Calculations on Ce-substituted Pca2₁ HfO2, 6.25% of cation sites ((001) film, +2% biaxial strain, Hf30Ce2O64 SQS cell, homogeneous polarization switching with polar and spacer layers interchanged) with LDA (remark: the same calculation in r2SCAN+rVV10 missed its lab check; real films switch at far lower fields) yield an intrinsic coercive field for forward switching, from the steepest slope of the energy path of 23.2 MV/cm and an Ec (intrinsic, max. path slope, backward) of 23.6 MV/cm.

Calculations on La,Mo-codoped polar orthorhombic HfO2 (Pca2₁) with 6.25% La and 3.12% Mo on the cation sites (zero stress, one Hf29La2MoO64 SQS supercell, coherent switching path through the t-phase) with r2SCAN (remark: the same calculation in r2SCAN+rVV10 missed its lab check; real films switch at far lower fields) yield an intrinsic coercive field for forward switching, from the steepest slope of the energy path of 10.9 MV/cm and an Ec (intrinsic, max. path slope, backward) of 12.3 MV/cm.

Calculations on wurtzite GaN co-doped with Mg (16.7% of cation sites) and Ti (16.7% of cation sites) (zero stress, single Ga32Mg8Ti8N48 SQS, homogeneous polarization switching via the nonpolar h-BN-like phase) with r2SCAN (remark: the same calculation in r2SCAN+rVV10 missed its lab check; real films switch at far lower fields) yield an intrinsic coercive field for forward switching, from the steepest slope of the energy path of 26.1 MV/cm and an Ec (intrinsic, max. path slope, backward) of 26.6 MV/cm.

With LDA, we obtain for polar o-HfO2 with 3.12% of the cations replaced by Mg and 1.56% of the O sites left vacant as compensation ((111) layer under equibiaxial strain of +2%, one Hf31MgO63 special quasi-random cell, domain-wall-free switching through Pbcm with oxygen displaced across the cation layers) (remark: the same calculation in r2SCAN+rVV10 missed its lab check; real films switch at far lower fields) an intrinsic coercive field for forward switching, from the steepest slope of the energy path of 20.8 MV/cm and an Ec (intrinsic, max. path slope, backward) of 19.1 MV/cm.

With LDA, we obtain for polar o-HfO2 with 3.12% of the cations replaced by Ca and 1.56% of the O sites left vacant as compensation ((001) layer under equibiaxial strain of 0%, one Hf31CaO63 special quasi-random cell, domain-wall-free switching through Pbcm with oxygen displaced across the cation layers) (remark: the same calculation in r2SCAN+rVV10 missed its lab check; real films switch at far lower fields) an intrinsic coercive field for forward switching, from the steepest slope of the energy path of 19.4 MV/cm and an Ec (intrinsic, max. path slope, backward) of 19.3 MV/cm.

Calculations on wurtzite ZnO with Mg on 66.7% of the cation sites ((0001) film at -2% biaxial strain, one quasi-random Mg32Zn16O48 cell, uniform polarization reversal through the layered hexagonal structure) with LDA (remark: the same calculation in r2SCAN+rVV10 missed its lab check; real films switch at far lower fields) yield an intrinsic coercive field for forward switching, from the steepest slope of the energy path of 32.3 MV/cm and an Ec (intrinsic, max. path slope, backward) of 32.3 MV/cm.

Calculations on Gd-substituted wurtzite Al0.75Sc0.25N (8.33% cation-site substitution) (zero stress, single Al32Sc12Gd4N48 SQS, homogeneous polarization switching via the nonpolar h-BN-like phase) with r2SCAN+rVV10 (remark: this method missed its lab check; real films switch at far lower fields) yield an intrinsic coercive field for forward switching, from the steepest slope of the energy path of 18.0 MV/cm and an Ec (intrinsic, max. path slope, backward) of 16.8 MV/cm.

Calculations on Gd,Nb-codoped polar orthorhombic ZrO2 (Pca2₁) with 3.12% Gd and 3.12% Nb on the cation sites (zero stress, one Zr30GdNbO64 SQS supercell, coherent switching path through the t-phase) with r2SCAN+rVV10 (remark: this method missed its lab check; real films switch at far lower fields) yield an intrinsic coercive field for forward switching, from the steepest slope of the energy path of 9.7 MV/cm and an Ec (intrinsic, max. path slope, backward) of 9.8 MV/cm.